First-principles data

Within DFT-PBEsol, Ni3Si in Pm-3m is found to have an electrical resistivity at 300 K of 36.4 μΩ·cm. When Ni3Si (Pm-3m) is measured, the resistivity is 93 μΩ cm (293 K).
zirconium sulphate in P3̄m1 (window: 700 1400) was studied in DFT-PBEsol, where its position of the strongest Raman peak between 700 and 1400 cm⁻¹ equals 934 1/cm, its scattering efficiency S of the strongest band at Raman shifts from 700 to 1400 cm⁻¹ equals 533.6 10⁻⁹ per cm and steradian, its total Raman scattering efficiency in the 700–1400 cm⁻¹ range (excluding LO modes) equals 621.3 10⁻⁹ per cm and steradian, its integrated intensity of the strongest Raman peak between 700 and 1400 cm⁻¹ relative to the whole spectrum equals 62 % and its maximum phonon frequency ω_max at the Gamma point (no NAC) equals 1348 1/cm.
PdPtTe3 in R-3m was studied in rev-vdW-DF2, where its formation energy from the elements equals -0.36 eV/atom.
Within r2SCAN, of the electrons alone, KCuSe in P6₃/mmc is found to have a linear birefringence of 0.851 and a refr. index of 2.539.
Within DFT-PBEsol, Pd₅HgSe in P4/mmm is found to have a calculated density of 11.96 g/cc and an electronic density of states at the Fermi level N(EF) of 0.29 per eV per atom.
Within DFT-r2SCAN, LiMgSCl in P4/mmm is found to have a calculated density of 2.38 g/cc and a decomposition energy (negative if stable) of 55 meV/atom.
LiW₂N₄H₃ in P3m1 was studied in vdW-DF3-opt2, where its formation energy from the elements equals -0.63 eV/atom.
Within DFT-r2SCAN, RbScOF₂ in P4/mmm is found to have a volume of 14.7 Å³/atom.
AgBiSBr2 in Cmcm was studied in optB86b-vdW, where its calculated density equals 6.52 g/cc.
Within HSE06+D3, SrBiTe₂Br in P3m1 is found to have a computed electronic band gap of 1.81 eV.
YB3O6 in Pbcn was studied in r2SCAN+rVV10, where its static dielectric constant ε0 equals 8.3.
phosphorus(III) iodide in P6₃ was studied in DFT-HSE06, where its computed direct gap Eg^dir equals 2.75 eV.